According to HSE06 ΔSCF on r²SCAN geometries, C on O's site next to Ge on Ga's site in beta-Ga2O3 (space group C2/m) (charge -1, on the O site with 4 Ga at 1.87 to 2.07 Å and the Ga site with 4 O at 1.84 to 1.87 Å, atom: Ga with 1 C at 1.95 Å and 5 O at 1.96 to 2.23 Å, 1.9 Å from the defect) (remark: such values missed their lab check, which had only other elements) has a Ga 2p binding energy shift with respect to the corresponding site in the pristine bulk of -1.16 eV and a Ga 2p XPS chemical shift vs. the mean of all gallium sites in the defect-free crystal of -1.21 eV.
According to HSE06 ΔSCF on r²SCAN geometries, a Ga atom (neighbours O at 1.83, 1.84 and 1.84 Å; H at 1.71 Å; nearest metal Ga at 3.06 Å; 1.71 Å from the defect) at an O vacancy holding two H (charge +2; as one H on metal and a hydroxyl; the missing O was bonded to 2 Ga and 1 Zn; nearest metals Ga at 1.8 Å, Ga at 1.9 Å, Zn at 2.5 Å, Zn at 3.9 Å and Ga at 3.9 Å) in InGaZnO$_4$ (amorphous) (remark: not checked against measurements; a learned potential made the glass; without the cell's charged background, about 0.2 eV higher per unit of positive charge) has a Ga 2p core-level shift (CLS) from the mean Ga binding energy in the pristine film of 0.76 eV.
At the r²SCAN ΔSCF level, a Ga atom (neighbours O at 1.81, 1.83 and 1.86 Å; H at 1.66 Å; nearest metal Zn at 3.02 Å; 1.63 Å from the defect) at an O vacancy holding one H (charge +1; as H on metal; the missing O was bonded to 1 In, 1 Ga and 1 Zn; nearest metals Ga at 1.6 Å, Zn at 2.0 Å, In at 2.4 Å, Zn at 3.5 Å and Zn at 3.7 Å) in In-Ga-Zn oxide (amorphous, 2:1:2 metal atomic ratio) (remark: not checked against measurements; a learned potential made the glass; without the cell's charged background, about 0.2 eV higher per unit of positive charge) shows a Ga 2p core-level shift (CLS) from the mean Ga binding energy in the pristine film of 0.42 eV.
According to HSE06 ΔSCF on r²SCAN geometries, a Ga atom (neighbours O at 1.82, 1.85, 1.85 and 1.89 Å; nearest metal Zn at 2.97 Å) in amorphous In-Ga-Zn oxide (In:Ga:Zn = 1:1:2) (defect-free, quenched sample 2) (remark: not checked against measurements; a learned potential made the glass) has a Ga 2p core-level shift (CLS) from the mean Ga binding energy in the pristine film of -0.09 eV.
According to PBEsol ΔSCF on HSE06 geometries, a Ga atom (bonded to 3 O at 1.81 to 1.90 Å and 1 N at 2.03 Å; 5.4 Å from the defect's centre; 1.2 Å into the amorphous SiO2 from the interface at the N face (000-1) of GaN) at interstitial H (charge +1; 2.4 Å into the amorphous SiO2 from the interface at the N face (000-1) of GaN) in a stack of SiO2 on the polar faces of GaN (remark: atoms' shifts narrowly missed their lab check; one small model of the interface; includes this model's interface dipole) has a Ga 2p BE shift (reference: mean line position inside defect-free GaN) of 0.84 eV, an initial-state Ga 2p CLS vs. the mean line of the defect-free GaN interior of 0.01 eV and a final-state shift ΔE$_{fin}$(Ga 2p) relative to the defect-free GaN interior mean of 0.83 eV.
According to LAK ΔSCF on r²SCAN geometries, a Ga atom (neighbours O at 1.81, 1.84, 1.86 and 1.86 Å; nearest metal In at 3.04 Å) in In-Ga-Zn oxide (amorphous, 4:2:3 metal atomic ratio) (defect-free quenched configuration #2) (remark: not checked against measurements; a learned potential made the glass) has a Ga 2p core-level shift (CLS) from the mean Ga binding energy in the pristine film of 0.02 eV.
At the r²SCAN ΔSCF level, a random atom in In-Ga-Zn oxide (amorphous, 1:3:6 metal atomic ratio) (undefected) (remark: not checked against measurements; a learned potential made the glass) shows a site-averaged Ga 2p CLS (8 sites, site BE minus mean Ga BE in the defect-free film) of -0.06 eV, a lowest of 8 site-resolved gallium 2p binding-energy shifts, with the gallium mean in the defect-free film taken as zero of -0.35 eV, a highest Ga 2p core-level shift among 8 sites, relative to the mean Ga 2p binding energy of the defect-free film of 0.36 eV, a site-to-site variation (1σ) in the Ga 2p core-level shift across 8 sites of 0.22 eV, a site-averaged In 3d CLS (8 sites, site BE minus mean In BE in the defect-free film) of 0.09 eV and a lowest of 8 site-resolved indium 3d binding-energy shifts, with the indium mean in the defect-free film taken as zero of -0.15 eV.
According to r²SCAN ΔSCF, a Ga atom (neighbours O at 1.88, 1.88, 1.88 and 1.89 Å; nearest metal Ga at 3.12 Å) in amorphous Ga-Zn-O with Ga:Zn = 1:1 (defect-free quenched configuration #1) (remark: not checked against measurements; a learned potential made the glass) has a Ga 2p core-level shift (CLS) from the mean Ga binding energy in the pristine film of 0.30 eV.
At the HSE06 ΔSCF on r²SCAN geometries level, a nearest-neighbor Ga$_{\mathrm{Sn}}$–V$_{\mathrm{O}}$ pair in rutile SnO$_2$ (space group #136) (charge +1, atom: Ga with 5 O at 1.84 to 1.98 Å, part of the defect) (remark: such values missed their lab check, which had only other elements) shows a Ga 2p binding energy minus that of gallium substituting for tin in charge state -1 of 0.92 eV.
At the r²SCAN ΔSCF level, a Ga atom (with a share of the trapped electrons; neighbours O at 1.87, 1.87 and 1.91 Å; nearest metal In at 2.67 Å; 1.76 Å from the defect) at an O vacancy (charge 0; the missing O was bonded to 1 In, 2 Ga and 1 Zn; nearest metals In at 1.4 Å, Ga at 1.8 Å, Zn at 2.5 Å, Ga at 2.5 Å and Ga at 3.5 Å) in In-Ga-Zn oxide (amorphous, 1:2:1 metal atomic ratio) (remark: not checked against measurements; a learned potential made the glass) shows a Ga 2p core-level shift (CLS) from the mean Ga binding energy in the pristine film of -0.41 eV.
At the r²SCAN ΔSCF level, a Ga atom (with a share of the trapped electrons; neighbours O at 1.91, 1.91 and 1.92 Å; nearest metal Ga at 2.48 Å; 2.0 Å from the defect) at an O vacancy holding one H (charge -1; as H on metal; the missing O was bonded to 3 Ga; nearest metals Ga at 1.3 Å, Ga at 2.0 Å, Ga at 2.4 Å, Ga at 3.0 Å and Ga at 3.5 Å) in amorphous Ga-Zn-O with Ga:Zn = 5:1 (remark: not checked against measurements; a learned potential made the glass; metals trap two of the electrons, and in HSE06 such forms are almost never as stable as charge +1; without the cell's charged background, about 0.2 eV higher per unit of positive charge) shows a Ga 2p core-level shift (CLS) from the mean Ga binding energy in the pristine film of -0.69 eV.
At the LAK ΔSCF on r²SCAN geometries level, a Ga atom (with a share of the trapped electrons; neighbours O at 1.88, 1.89 and 1.98 Å; nearest metal In at 2.66 Å; 1.42 Å from the defect) at an O vacancy (charge 0; the missing O was bonded to 1 In and 2 Ga; nearest metals Ga at 1.4 Å, In at 1.9 Å, Ga at 2.0 Å, In at 3.5 Å and In at 3.6 Å) in In-Ga-Zn oxide (amorphous, 4:1:1 metal atomic ratio) (remark: not checked against measurements; a learned potential made the glass) shows a Ga 2p core-level shift (CLS) from the mean Ga binding energy in the pristine film of -0.41 eV.